First-principles data

- amorphous Ga-Zn-O with Ga:Zn = 1:1, Ga atom (with a share of the trapped electrons; neighbours O at 1.80, 1.88 and 1.90 Å; nearest metal Zn at 2.56 Å; 1.65 Å from the defect) at an O vacancy (charge 0; the missing O was bonded to 1 Ga and 3 Zn; nearest metals Zn at 1.5 Å, Ga at 1.7 Å, Zn at 1.8 Å, Zn at 2.5 Å and Ga at 3.3 Å): r2SCAN ΔSCF (remark: not checked against measurements; a learned potential made the glass) gallium 2p core-level binding energy minus its mean value in the film without defects -0.54 eV
- reactant-complex minimum on the gas-phase potential energy surface for the protolysis MoCl4 + (CH3)3CNH2 → Mo((CH3)3CNH)Cl3 + HCl, triplet: PW6B95-D3(BJ)//ωB97X-D3(BJ) (remark: not checked against measurements) relative enthalpy ΔH at 298 K (isolated reactants taken as zero) -104.3 kJ mol⁻¹
- the gas-phase reaction SnMe2Cl2 → SnMeCl2 + Me: PBE0-D3(BJ) enthalpy of bond dissociation at 298 K 276.2 kJ mol⁻¹, reaction entropy ΔS_r (298 K, 1 bar) 162 J/(mol K)
- bare α-quartz SiO2(0001), closed by siloxane bridges, band of the antisymmetric Hf-N stretch of N bonded to two C and Hf (mixed with the rock of CH3 bonded to C; skeletal bend at N bonded to two C and Hf; 2 modes per cell) at the reacting site after the step Hf(NEtMe)4 → Hf(NEtMe)3* + NEtMe*, 1.4 nm² cell: r2SCAN+rVV10 (remark: not checked against measurements; the product may have lower forms) I_IR per cell (E ⊥ surface) 12 km/mol
- bare TiN(100), tricarbonyl(1,3-cyclohexadiene)ruthenium adsorbed, 1.16 nm² cell: r2SCAN+rVV10 change in the surface-normal dipole moment per cell on adsorption, positive if its positive end is on the vacuum side -0.19 e Å, ΔΦ 0.28 eV, ΔZPE for adsorption 0.00 eV, entropy change on adsorption (harmonic approximation, 250 °C, 1 bar) -237 J/(mol K)
- monoclinic hafnium oxide [#14], pair made of interstitial H and a N atom occupying an O lattice site, on the O site with 3 Hf neighbours at a mean 2.08 Å, net spin 1 μB at charge +1 and 0 μB at charge 0: r2SCAN (remark: one charge is never the lowest (negative U); the host also self-traps holes; such energies were too low in their lab check) vertical photoionisation energy for hole release from charge state +1 1.77 eV
- anatase-type TiO2 containing 1 oxygen vacancy and 2 Ti-site Al for every 16 formula units, one quasi-random cell, stress-free, space group P1, the ideal anatase cell's axes a ≤ b, single domain at 0 K and fixed strain: LDA (remark: the same calculation in r2SCAN+rVV10 missed its lab check) orientationally averaged static dielectric constant 32.7, a-axis static dielectric constant 37.2, static permittivity ε_b 38.7, total (ionic + electronic) dielectric constant in the c direction 22.2
- OH/H-terminated Si(100)-(2×1) (one of each per dimer, all OH on the same side of the dimer row), band of the Mo-O stretch of O bonded to Mo and Si (mixed with the Si-O stretch of O bonded to Mo and Si; motion of the slab's own bonds; one mode per cell) at the reacting site after the step O-H* + MoO2Cl2 → O-MoO2Cl* + HCl, 1.2 nm² cell: rev-vdW-DF2 (remark: the product may have lower forms) ν̃_harm 529 cm-1
- Cu (111), bare, reaction [C4H10N]* + HfCl4 → Cl* + [C4H10N]HfCl3 at a full inhibitor layer of butylamine (bound by BuNH2 → C4H10N* + ½ H2; 6.1 per nm²), 1.48 nm² cell: optB88-vdW//r2SCAN+rVV10 (remark: not checked against measurements; from a constrained structure, not a true saddle) transition-state energy relative to the separated reactants 2.50 eV, surface reaction barrier starting from the adsorbed state 2.90 eV
- thermal ALD of Mo on Mo(321) from Mo((CH3)3CN)2(N(CH3)2)2, then O2, then H2, doses: 10 Pa for 2 s then 100 Pa for 10 s then 100 Pa for 10 s, with 5 s purges: a mean-field microkinetic model on RPBE//rev-vdW-DF2 (worse than guessing on published processes) (remark: this model missed its lab check; every site acts as a step edge in the model; the model has no sink for the precursor's carbon, so any that stays limits growth; saturation is unsure, as dense layers rebuild the surface; no growth of Mo, with solid Mo4O11 favoured; that may be false, as this functional puts deposition too far uphill; not yet steady) net growth per cycle of molybdenum at a deposition temperature of 400 °C -0.012 atoms/nm²
- glassy InGaZnO4, Ga atom (bonded to 4 O at 1.79 to 1.89 Å), defect-free, quenched sample 7: HSE06 on r2SCAN geometries (remark: such values missed their lab check; a learned potential made the glass) ⁷¹Ga QCC (C_Q) -18.5 MHz
- C40 VSi2(0001) / 4 atomic planes of hcp Ru(0001) / C40 VSi2(0001) junction, listed from the bottom up, matched at 1:3:1 surface cells, strained by up to 2.2%, close-packed rows parallel: RPBE (remark: the same calculation in r2SCAN missed its lab check; an idealized interface) work of adhesion W_ad between the Ru layer and the top VSi2 layer 4.23 J/m²
- W3O8 [#55]: optB88-vdW//rev-vdW-DF2 (remark: not checked against measurements) free energy of formation at 200 °C from solid tungsten and O2 gas at 1 bar, with harmonic phonons -2.013 eV per atom, free energy of formation at 300 °C from solid tungsten and O2 gas at 1 bar, with harmonic phonons -1.947 eV per atom, free energy of formation at 400 °C from solid tungsten and O2 gas at 1 bar, with harmonic phonons -1.881 eV per atom
- Si0.5Ge0.5 (001) 2x1, clean, fully strained to Si, in-plane strain −2.0%, reaction PH3(g) → PH2* + H* (dissociative adsorption) at the two atoms of one dimer (bare Ge and bare Ge), 2.36 nm² cell: RPBE//r2SCAN+rVV10 (remark: not checked against measurements; one random arrangement of the alloy; the adsorbed state is at another site) pre-reaction adsorption energy, negative when bound -0.68 eV
- the gas-phase silylation TiCl4 + SiH2Cl2 → Ti(SiHCl2)Cl3 + HCl: ωB97X-D3(BJ) length of the reacting Ti–Cl bond in the first reactant 2.16 Å, Mayer bond order of the reacting Ti-Cl bond in the first reactant 1.20, Hirshfeld charge of Ti in the first reactant 0.42 e, reacting H-Si bond distance in reactant 2 1.47 Å, BO_Mayer(H–Si) of the reacting bond in reactant 2 0.94
- amorphous In-Zn-O with In:Zn = 5:1, In atom (bonded to 6 O; 3.23 Å from the defect) at interstitial H (charge -1; as H on metal; nearest metals In at 1.9 Å, In at 2.0 Å, In at 2.2 Å, In at 3.2 Å and Zn at 3.3 Å): LAK on r2SCAN geometries (remark: such values missed their lab check, which had only other elements; a learned potential made the glass; usually not the lowest form at this charge) ¹¹⁵In NMR quadrupolar coupling parameter C_Q -330 MHz
- ligand-exchange pathway from AlF3 + Al(CH3)2Cl to AlClF2 + Al(CH3)2F in the gas phase: collision-limit rate theory on PBE0-D3(BJ)//ωB97X-D3(BJ) (remark: not checked against measurements; no saddle was found, and the real rate may be far lower; the pair may be trapped as a complex) upper limit to log₁₀ k at 100 °C (high-pressure limit, k in cm³ molecule⁻¹ s⁻¹) -9.6, upper limit to log₁₀ k at 200 °C (high-pressure limit, k in cm³ molecule⁻¹ s⁻¹) -9.5, upper limit to log₁₀ k at 300 °C (high-pressure limit, k in cm³ molecule⁻¹ s⁻¹) -9.5, upper limit to log₁₀ k at 400 °C (high-pressure limit, k in cm³ molecule⁻¹ s⁻¹) -9.4
- the reaction Rh(C2H4)(CO)2* → Rh(CO)2* + C2H4* on Rh(111): harmonic transition-state theory on r2SCAN+rVV10//rev-vdW-DF2 (remark: the same calculation in rev-vdW-DF2 missed its lab check on barriers; DFT didn't follow the whole path; the slab's lower magnetic state isn't used) log10 of the rate constant of the forward reaction in s⁻¹ at 200 °C 6.0, log10 of the rate constant of the forward reaction in s⁻¹ at 300 °C 7.2, log10 of the rate constant of the forward reaction in s⁻¹ at 400 °C 8.0, log10 of the reverse rate constant in s⁻¹ at 300 °C, per site at unit coverages 7.7
- gaseous Ta(CH3C(CH2)(CH3)N)(N(CH3)2)3: ωB97X-D3(BJ) μ_tot 1.90 D
- an adlayer of C6H6 on Si-terminated C54-TiSi2(111), 1.82 nm² cell: RPBE//rev-vdW-DF2 (remark: not checked against measurements; a forced packing, past saturation) ΔE_ads per adsorbate (mean, 4.4 nm^-2, negative = exothermic) 2.48 eV
- diffusion of the Ti vacancy along the coincidence interface of C54 TiSi2(001) with bcc Ta(110), matched at 6:15 surface cells, rotated by 10.7°, Ta strained by 1.6% and 0.2%, with a the shortest axis and c the longest: RPBE (remark: the same calculation in r2SCAN missed its lab check; an idealized interface; may depend on the cell's width) diffusion barrier along [110] 2.32 eV, E_a for in-plane migration perpendicular to [110] 2.32 eV, excess migration barrier over bulk for the easiest direction -1.25 eV, migration barrier in the easiest direction minus the bulk's, plus the segregation energy -3.42 eV
- N vacancy with added O near the interface of Al2O3 on GaN(0001), 1.5 Å into the GaN from interface 1, the Ga face, (0001), of GaN against Al2O3: HISS (remark: one site in one model; one charge is only metastable; the same calculation in HSE06 missed its lab check) (+1/0) charge transition level above the VBM of GaN 4.24 eV
- glassy In2O3, O atom (neighbours In at 2.07 Å (which has 6 O), In at 2.10 Å (6 O), In at 2.17 Å (6 O)), defect-free, quenched sample 4, 1 eV broadening, energy scale calibrated to ZnO's measured peak: r2SCAN with a full core hole (remark: not checked against measurements; a learned potential made the glass) X-ray absorption cross-section σ at O K-edge peak 1 of 3 0.86 Mb, O K-edge XAS intensity at the top of peak 2 of 3 (as a cross section) 0.93 Mb, O K-edge XANES peak cross-section (peak 3 of 3) 0.30 Mb
- h-BN-like Al0.67Sc0.33N with 12.5% In substitution on the cation sublattice, layers constrained to be planar, stress-free, one quasi-random Al26Sc16In6N48 cell: r2SCAN+rVV10 volume per cation 23.00 Å3, c/a 1.258
- aqueous [Ta(C3H7NO2)(OH)5] complex, octahedral, singlet, ligand bound by 1 carboxyl O, protonated at amine N; ligand, in any protonation state: β-alaninate: ωB97M-V/SMD//B3LYP-D4 with 12 explicit outer waters total IAO charge of the explicit outer hydration shell -0.10 e
- rock salt Al0.75Sc0.25N with Ge on 18.8% of the cation sites and compensating vacancies on 6.25% of the cation sites, stress-free, one quasi-random Al24Sc12Ge9N48 cell: PBEsol (remark: not checked against measurements) unit-cell dimension a 4.206 Å
- amorphous In-Zn oxide (In:Zn = 1:2), In atom (neighbours O at 2.14, 2.16, 2.17, 2.18, 2.22 and 2.28 Å; nearest metal Zn at 3.12 Å; 5.46 Å from the defect) at an O vacancy holding one H (charge 0; as H on metal; the missing O was bonded to 1 In and 3 Zn; nearest metals Zn at 2.0 Å, Zn at 2.2 Å, Zn at 2.3 Å, In at 2.4 Å and Zn at 2.7 Å): HSE06 on r2SCAN geometries (remark: a learned potential made the glass; it may ionize in a larger cell; this form is never the stable one in HSE06) s contribution to the local spin moment in the PAW sphere 0.001 electrons, p-projected spin density integrated over the atomic PAW sphere 0.000 electrons, spin-up minus spin-down d occupation in the atom's PAW sphere 0.000 electrons
- gaseous GeMe3(SiH3), name: trimethyl(silyl)germane: ωB97M-V//ωB97X-D3(BJ) ΔE_relax (cation, neutral geometry → cation geometry) -0.87 eV
- ScAl7N8 [#8], C atom occupying a N lattice site, an ordered alloy, on the 4b site with 3 Al + 1 Sc neighbours at a mean 1.91 Å, in the growth that favours it most, with chemical potentials relative to the elements of 0 eV for C and -2.67 eV for N: r2SCAN with HSE06 band edges (remark: the host itself is unstable; the chemical potentials are unsure; an unsure finite-size correction; not checked against measurements) formation energy in the +4 charge state with the Fermi level at the valence band maximum -1.11 eV, formation energy in the +3 charge state with the Fermi level at the valence band maximum -0.54 eV
- planar-constrained hexagonal h-AlN with 25% of the cations replaced by Zn and 25% by Ti, stress-free, one quasi-random Al24Zn12Ti12N48 cell: r2SCAN+rVV10 (remark: not checked against measurements) unit-cell dimension a 3.371 Å, unit-cell parameter c 4.276 Å
- a-Al2O3 (7.2 OH/nm²), MoOCl4 adsorbed on a full inhibitor layer of bis(dimethylamino)dimethylsilane (bound by SiMe2(NMe2)2 + H* → SiC4H12N* + C2H7N; 1.8 per nm²), 1.11 nm² cell: rev-vdW-DF2//r2SCAN+rVV10 (remark: not checked against measurements; one patch of a glass that a learned potential made; the slab has a lower form) molecular adsorption energy (negative if bound) -0.67 eV
- m-HfO2(-111) fluorinated to 18.3 F per nm², reaction HfBr* + F* + SiBr4(g) → HfBr2* + SiFBr3(g) at a top Hf atom (originally bonded to already come out onto the surface, 6.3 Å from its site, and has 6 F), in a rebuilt form of the surface, 1.31 nm² cell: rev-vdW-DF2//r2SCAN+rVV10 (remark: not checked against measurements; the surface has many rebuilt forms, and lower ones may exist; the surface is metastable, as it has a lower form) energy of reaction for ligand uptake -0.19 eV